Calculated properties

At the rev-vdW-DF2 on r2SCAN+rVV10 geometries level, the reaction Si-CH3 + NH3 → Si-NH2 + CH4 of one molecule with one Si-CH3 bond in hydrogenated amorphous silicon carbonitride (SiCN:H) with 39% H (modelled as Si36N22C28H54) (at one 1.85 Å bond picked for a low product, with the attacked Si bonded to 2 N and 2 C, and the leaving C to 3 H and 1 Si at angles of 108°, 110° and 114° to the bond) (remark: not checked against measurements; the glass is a bond-switching model) shows a ΔE(free molecule + empty glass → pre-reaction complex) of -0.22 eV. At the rev-vdW-DF2 on r2SCAN+rVV10 geometries level, the reaction B-O + NH3 → B-NH2 + H-O of one molecule with one B-O bond in borophosphosilicate glass with three B and two P to 14 Si (modelled as Si28B6P4O75) (at one 1.37 Å bond picked as typical, with the attacked B bonded to 3 O, and the leaving O to 1 B and 1 Si at an angle of 138° to the bond) (remark: not checked against measurements; the glass is a bond-switching model) shows a ΔE(free molecule + empty glass → pre-reaction complex) of -0.65 eV. At the PBE0-D3(BJ) on r2SCAN+rVV10 geometries level, the reaction Si-H + H2O → Si-OH + H2 of one molecule with one Si-H bond in hydrogenated amorphous SiC with 42 atomic percent hydrogen (simulated as Si₄₀C₄₄H₆₀) (at one 1.49 Å bond selected for a low transition-state energy, attacked Si coordinated by H (1.49 Å) and three C (1.86, 1.90 and 1.92 Å), leaving H by 1 Si) (remark: not checked against measurements; the glass is a bond-switching model) shows a ΔE(free molecule + empty glass → pre-reaction complex) of -0.37 eV. According to r2SCAN on r2SCAN+rVV10 geometries, the reaction Si-O + NH3 → Si-NH2 + H-O of one molecule with one Si-O bond in organosilicate glass (SiCOH) with two methyl groups to three Si (modelled as Si27C18O45H54) (at one 1.64 Å bond picked for a low transition state, with the attacked Si bonded to 3 O and 1 C, and the leaving O to 2 Si at an angle of 130° to the bond) (remark: not checked against measurements; the glass is a bond-switching model) has a ΔE(free molecule + empty glass → pre-reaction complex) of -0.02 eV. According to rev-vdW-DF2 on r2SCAN+rVV10 geometries, the reaction Si-C + H2 → Si-H + H-C of one molecule with one Si-C bond in hybrid organosilica glass (SiCOH) with CH₂ substituted for one in four bridging oxygens (simulation cell Si₃₂C₁₆O₄₈H₃₂) (for one 1.88 Å Si–C bond selected for low transition-state energy, attacked Si coordinated by 1 O and 3 C, leaving C by 2 H and 2 Si, at 107°, 108° and 117° to the breaking bond) (remark: not checked against measurements; the glass is a bond-switching model) has a ΔE(free molecule + empty glass → pre-reaction complex) of 0.03 eV. At the r2SCAN+rVV10 level, the reaction Si-O + H2O → Si-OH + H-O of one molecule with one Si-O bond in densified form of amorphous SiO₂ (scission of a representative 1.61 Å bond, with 4 O around the attacked silicon and 2 Si subtending 143° at the leaving oxygen) (remark: not checked against measurements; the glass is a bond-switching model; other bonds change too) shows a ΔE(free molecule + empty glass → pre-reaction complex) of 0.34 eV. At the r2SCAN+rVV10 level, the reaction Si-N + HBr → Si-Br + H-N of one molecule with one Si-N bond in amorphous phase of Si₂N₂O (for one 1.87 Å bond chosen to give a low-energy product, with 1 O plus 3 N around the Si under attack and 3 Si around the leaving N, at 89° and 153° to the bond) (remark: not checked against measurements; a learned potential made the glass) shows a ΔE(free molecule + empty glass → pre-reaction complex) of 0.42 eV.